Calculated properties

Task: estimate the HSE06 on r2SCAN geometries (VASP) result for Ga-site Al at the (111) ISF in gallium phosphide in No. 216 (net charge 0, measured from its energy on the bulk site) (remark: not checked against measurements).
Answer: E_seg (hexagonal stacking, 0.4 Å from the fault midplane toward the cation face) -0.008 eV and E_site (hexagonal stacking, 2.8 Å from the fault midplane toward the anion face) -0.002 eV

Q: What does LAK on r2SCAN geometries give for an O atom (bonded to 1 In, 1 Ga and 1 Zn; 2.84 Å from the defect) at an O vacancy holding one H (charge +1; as H on metal; the missing O was bonded to 1 In, 1 Ga and 1 Zn; nearest metals Ga at 1.5 Å, Zn at 2.4 Å, In at 3.3 Å, Zn at 3.4 Å and Zn at 3.4 Å) in low-density amorphous InGaZnO4 (5.24 g/cm³) (remark: such values missed their lab check; a learned potential made the glass)?
A: The ¹⁷O quadrupolar coupling constant C_Q is 5.10 MHz.

Q: What does ωB97M-V/SMD//B3LYP-D4 with 12 explicit outer waters give for [Hf(OH)6]²⁻(aq) (singlet state, octahedral geometry) (remark: a structure keeps a stray imaginary mode)?
A: The ⟨Σq_IAO⟩ of the outer waters is -0.82 e.

Task: estimate the r2SCAN meta-GGA result for vacancy-mediated molybdenum diffusion in tantalum carbide in No. 225 (replacing tantalum, with a tantalum-site vacancy as its partner) (remark: not checked against measurements).
Answer: E_b(solute–vacancy), with E_b > 0 for attraction 0.14 eV

Q: What does r2SCAN meta-GGA give for Ce-doped t-ZrO2 (P42/nmc, 6.25% Ce on cation sites) (film constrained in plane to the (001) net of the polar phase, biaxially strained by -2%, own lowest-energy orientation, alloy modeled by one Zr30Ce2O64 SQS) (remark: not checked against measurements)?
A: The pseudocubic short-axis length is 4.997 angstrom, the intermediate axis length of the pseudocubic unit cell is 5.157 angstrom and the longest pseudocubic axis is 5.199 angstrom.

Task: estimate the harmonic transition-state theory on r2SCAN+rVV10//rev-vdW-DF2 result for the reaction Ru(cyclo[CH2CHCHCHCHCH])(CO)3* → Ru(CO)3* + cyclo[CH2CHCHCHCHCH]* on Ru/Si-terminated CsCl-type RuSi(110) (remark: the same calculation in rev-vdW-DF2 missed its lab check on barriers; only an estimate, as no saddle converged).
Answer: log10(k_1/s⁻¹), forward step, T = 200 °C 8.3, log10(k_1/s⁻¹), forward step, T = 300 °C 9.2, log10(k_1/s⁻¹), forward step, T = 400 °C 9.8 and log₁₀(k_−1/s⁻¹), reverse step, per site with θ = 1 for each reacting adsorbate, T = 300 °C 2.1

Q: What does r2SCAN+SOC give for Sr2GeN2 in No. 64 (r2SCAN-relaxed structure, a < b < c) (remark: its Fermi surface is small, so slight doping could change this greatly)?
A: The resistivity–mean free path product for transport along a, constant-λ approximation is 167 ×10⁻¹⁶ Ω m², the product of bulk resistivity and electron mean free path for current along b, with constant mean free path is 1570 ×10⁻¹⁶ Ω m², the ρ₀λ product along c (constant mean free path approximation) is 405 ×10⁻¹⁶ Ω m² and the ρλ product (constant mean free path, from the direction-averaged conductivity) is 330 ×10⁻¹⁶ Ω m².

Task: estimate the RPA@PBEsol//r2SCAN+rVV10 result for AlMe3 adsorbed on chlorinated monoclinic HfO2(-111), with 2.3 terminal Cl and 6.9 bridging Cl per nm² (associative (non-dissociative) adsorption at 0.76 nm⁻²) (remark: not checked against measurements; counts from the monomer, though the vapour can be largely dimers).
Answer: ΔE_ads (negative means binding) -0.48 eV

Q: What does r2SCAN ΔSCF give for an O atom (of a hydroxyl; neighbours Ga at 1.97 Å (which has 4 O), Zn at 1.98 Å (4 O); H at 0.979 Å; 0.98 Å from the defect) at interstitial H (charge +1; as a hydroxyl; nearest metals Zn at 2.3 Å, Ga at 2.4 Å, Ga at 2.8 Å, Zn at 3.0 Å and Zn at 3.1 Å) in amorphous Ga-Zn mixed oxide with a molar Ga-to-Zn ratio of 1:2 (remark: a learned potential made the glass; includes a lasting rearrangement of the glass; without the cell's charged background, about 0.2 eV higher per unit of positive charge)?
A: The O 1s binding energy relative to the average for oxygen in the defect-free film is 1.53 eV.

Task: estimate the optB88-vdW//rev-vdW-DF2 result for the reaction PH* → H* + P* on Co(0001) (remark: the same calculation in rev-vdW-DF2 missed its lab check; the path may rise further; only an estimate, as no saddle converged).
Answer: forward activation barrier from the adsorbed reactant 0.17 eV

Q: What does r2SCAN+rVV10 give for the reaction MoO2(acac)2 → MoO(acac)2* + O* (MoO2(acac)2 = bis(acetylacetonato)dioxomolybdenum) at a full inhibitor layer of aniline (bound by aniline → C6H6N* + ½ H2; 2.6 per nm²) on bare molybdenum(110) (A = 1.54 nm² per cell) (remark: not checked against measurements)?
A: The adsorbed-product state energy with respect to the isolated reactants is -1.69 eV.

Q: What does r2SCAN with semicore states give for an O atom (bonded to 2 In and 1 Ga at 1.78 to 2.08 Å) in amorphous In-Ga oxide (In:Ga = 3:1) (defect-free, quenched sample 4) (remark: such values missed their lab check; a learned potential made the glass)?
A: The ¹⁷O quadrupolar coupling constant C_Q is 5.77 MHz.

Q: What does r2SCAN+rVV10//rev-vdW-DF2 give for CH3CC* → CH2CC* + H* on the Si-terminated NbSi2(10-12) surface (remark: not checked against measurements)?
A: The reaction energy E_rxn, non-interacting separate adsorbates is 0.21 eV.

Q: What does r2SCAN + Boltzmann transport give for ZrGa2-type TiAl2 (in the setting with a < b) (remark: this method missed its lab check)?
A: The a-axis electron mean free path at 295 K, ρλ/ρ_ph is 12.2 nm, the b-axis electron mean free path at 295 K, ρλ/ρ_ph is 11.8 nm, the EMFP at 295 K, ∥ c (ρλ product / phonon-limited resistivity) is 11.2 nm, the current-weighted electron mean free path along the a axis at 295 K is 13.1 nm, the λ_e along b (current-weighted, T = 295 K) is 12.7 nm and the electron mean free path along [001], weighted by contribution to the current, at 295 K is 12.1 nm.

Task: estimate the CCSD(T)//ωB97X-D3(BJ) result for the gas-phase electron-impact dissociative ionization ZrCl2 + e⁻ → Cl⁺ + ZrCl + 2e⁻ (remark: not checked against measurements; a ground state's spin is unsure).
Answer: thermochemical threshold E_th(0 K) 18.35 eV

Q: What does r2SCAN+rVV10 give for silicon (100) surface, initially bare with p(2×2) buckled dimers, with 1.7 × 10¹⁴ Br atoms/cm² adsorbed (surface area of 1.18 nm² per cell) (remark: from a provisional projection)?
A: The mean Br-Si ICOHP for added Br bonded to 1 Si is -6.28 eV and the average Br–Si ICOBI of added Br atoms coordinated to 1 Si is 0.92.

Task: estimate the r2SCAN+rVV10 result for a full inhibitor layer of butanal (bound by butanal → C4H7O* + ½ H2) on bare TiN(100) surface (1.78 nm² supercell, coverage of 5.6 molecules/nm²).
Answer: maximum pinhole diameter after loss of the most weakly bound molecule 0.5 angstrom, surface coverage θ from the molecules' van der Waals radii 0.99, largest opening diameter 0.6 angstrom and mean thickness of the molecular layer, from the surface to each molecule's top atom 6.5 angstrom

Task: estimate the r2SCAN meta-GGA result for the oxygen vacancy complexed with 2 H in the vicinity of the interface of amorphous Al2O3 with bixbyite-type In2O3(001) (within non-crystalline Al2O3, 0.1 Å from interface no. 1) (remark: one site in one model; a nearby site is lower; a lower state of another sort isn't counted; a lower structure may be missing; the passivant doesn't stay bonded at the defect; the defect moves or rebonds away from this site; includes a wider rearrangement of the stack; an unsure charge correction; not checked against measurements).
Answer: defect passivation energy for atom exchange with H2 molecules at a mid-gap Fermi level in bixbyite-type In2O3 (negative when exothermic) -3.40 eV

Q: What does transition-state theory on rev-vdW-DF2//r2SCAN+rVV10 give for the reaction Ru(tmm)(CO)3 → Ru(tmm)(CO)2* + CO (Ru(tmm)(CO)3 = tricarbonyl(trimethylenemethane)ruthenium) at a full inhibitor layer of 3-hexyne (bound by hexyne + H* → C6H11*; 2.8 per nm²), less one molecule per cell, on Cu2O(100) with 5.6 bridging OH per nm² (a model of copper's native oxide) (1.43 nm² cell, gas at 10 Pa) (remark: not checked against measurements; with estimated vibrations)?
A: The activation energy for reaction out of the adsorbed state from the Arrhenius equation at 250 °C is 1.96 eV, the lg(k/s⁻¹) for the reaction starting from the adsorbed state, 250 °C is -7.1, the log k_b (base 10, backward reaction, s⁻¹) at 250 °C is 8.2, the E_a for desorption of the gaseous product (Arrhenius, 250 °C) is 0.41 eV, the log10 k in s⁻¹ for the product desorption step at 250 °C is 11.8 and the log10 of the reaction probability per impingement at T = 250 °C is -19.4.

Q: What does r2SCAN+rVV10 give for wurtzite GaN with Zn on 8.33% of the cation sites and Si on 8.33% of the cation sites (stress-free, one quasi-random Ga40Zn4Si4N48 cell, single domain)?
A: The e33^clamped-ion is -0.85 C/m2, the piezoelectric tensor component e33, internal-displacement contribution is 1.60 C/m2 and the frozen-ion elastic constant C33 is 472 GPa.

Q: What does r2SCAN meta-GGA give for I trapped at a vacancy in Ir in Fm-3m (I next to 12 Ir, including the vacancy's formation, I taken from HI with release of H2) (remark: not checked against measurements)?
A: The E_sol (no ZPE) is 4.92 eV and the solution energy E_sol including zero-point energy is 4.93 eV.

Q: What does r2SCAN on HSE06 geometries give for a beryllium dopant on a silicon site in quartz (silica) in No. 154 (charge -1, spin 1/2, about C1 symmetry, nucleus: Si with 4 O at 1.61 to 1.62 Å, 1.61 Å from the atom with the most spin) (remark: the isotropic part lacks core polarization)?
A: The Si-29 contact hyperfine constant is 21.4 MHz and the silicon-29 dipolar hyperfine coupling constant (A∥ − A_iso)/2 is 0.90 MHz.

Q: What does rev-vdW-DF2//r2SCAN+rVV10 give for the reaction Al* + 3 F* + 2 HCl(g) → Al vacancy + AlFCl2(g) + 2 HF(g) at a top Al atom (originally bonded to 5 F) on AlF3 in amorphous form (surface area of 1.39 nm² per cell) (remark: r2SCAN+rVV10 missed its lab check on which materials etch; one site of one small amorphous model)?
A: The overall energy of reaction per atom etched is 4.16 eV.

Q: What does r2SCAN with semicore states give for an In atom (bonded to 6 O at 2.11 to 2.41 Å) in amorphous In-Ga-Zn-O (In:Ga:Zn = 10:1:1) (defect-free quenched configuration #4) (remark: such values missed their lab check, which had only other elements; a learned potential made the glass)?
A: The ¹¹⁵In C_Q is 226 MHz.